Simulation summary

rhombohedral NaAgClBr (R3m)
functional: rSCAN
hole mass (harmonic mean over directions): 1.246 m_e

BaSrTiPbO6 (Pmm2), +2.4% biaxial strain in the (001) plane
functional: TPSS
remark: doubtful
hole mass (harmonic mean over directions): 1.191 m_e

trigonal ZrGeSi2O8 (P3), under 4 GPa pressure
functional: DFT-PBE
remark: doubtful
hole mass (harmonic mean over directions): 2.655 m_e

CsO (Immm), +3% uniaxial strain along [001]
functional: DFT-PBEsol
hole mass (harmonic mean over directions): 1.534 m_e
energy relative to the unstrained cell: 2.822 meV/atom
uniaxial stress, positive in tension: 1.243 GPa

CdI2, two-dimensional structure
functional: rSCAN
remark: doubtful
hole mass (harmonic mean over directions): 0.652 m_e

monoclinic Mg2CdCaSe4 (Cm)
functional: SCAN
remark: doubtful
hole mass (harmonic mean over directions): 1.526 m_e

Cu2InGaO4 (Pnnm), -1% biaxial strain in the (100) plane
functional: BLYP
remark: doubtful
hole mass (harmonic mean over directions): 3.271 m_e

B1 ZnO, (001) in-plane biaxial strain of -1.6%
functional: RPBE
remark: doubtful
hole mass (harmonic mean over directions): 0.781 m_e
measured: unstrained ZnO (wurtzite, P63mc): hole mass 0.59 m_e (single value)

tetragonal KScAg4O4 (I-4m2), under 5 GPa pressure
functional: DFT-PBEsol
remark: doubtful
hole mass (harmonic mean over directions): 1.640 m_e

monoclinic ordered Ga0.5Al1.5O3 (Pm)
functional: DFT-PBE
hole mass (harmonic mean over directions): 0.771 m_e

W3MoSe4Te4 (Pmm2)
functional: PBE+D3(BJ)
hole mass (harmonic mean over directions): 1.198 m_e

orthorhombic SbSI (Pnma), uniaxially strained by +2.25% along [001]
functional: r2SCAN+D3(BJ)
hole mass (harmonic mean over directions): 0.587 m_e

orthorhombic Sr2ZrSnO6 (Pmna)
functional: vdW-DF2
remark: doubtful
hole mass (harmonic mean over directions): 2.215 m_e

rhombohedral Mg2TiGeO6 (R3), (0001) in-plane biaxial strain of -1%
functional: DFT (LDA)
remark: doubtful: the differences between the cells may be largely numerical noise or rounding
hole mass (harmonic mean over directions): 1.408 m_e

orthorhombic KLaHf2O6 (Amm2), Amm2 starting geometry
functional: DFT-PBE
hole mass (harmonic mean over directions): 1.387 m_e

NaN3 (C2/m), at 1.5 GPa
functional: rev-vdW-DF2
hole mass (harmonic mean over directions): 2.311 m_e

BaMnO3 (R3m), +4.5% biaxial strain in the (0001) plane, other dimensions held
functional: optB88-vdW
remark: doubtful
hole mass (harmonic mean over directions): 3.479 m_e

rhombohedral AgLi7O4 (R-3m)
functional: DFT-PBE
hole mass (harmonic mean over directions): 2.101 m_e

orthorhombic GaSc5N6 (Amm2), -1.5% (001) biaxial strain, out-of-plane dimension fixed
functional: DFT-PBEsol
hole mass (harmonic mean over directions): 0.369 m_e
energy relative to the unstrained cell: 7.489 meV/atom
mean in-plane stress, positive in tension: -6.168 GPa

InGa2AlSe4 (P3m1), -2% biaxial strain in the (0001) plane
functional: DFT (LDA)
hole mass (harmonic mean over directions): 0.396 m_e

SnHfS4 (P-3m1), on the lattice of SnPtS4
functional: AM05
remark: doubtful: the gap is so narrow that the bands may be inverted
hole mass (harmonic mean over directions): 0.472 m_e

Ba2Sb2O5 (P21/c), +2% biaxial strain in the (001) plane, other dimensions held
functional: DFT-r2SCAN
remark: doubtful
hole mass (harmonic mean over directions): 1.386 m_e
energy relative to the unstrained cell: 6.679 meV/atom

trigonal PbZnSe2 (P3m1)
functional: r2SCAN+rVV10
hole mass (harmonic mean over directions): 0.461 m_e

orthorhombic Pb2BiTaO6 (Pmm2)
functional: r2SCAN+rVV10
remark: doubtful
hole mass (harmonic mean over directions): 1.361 m_e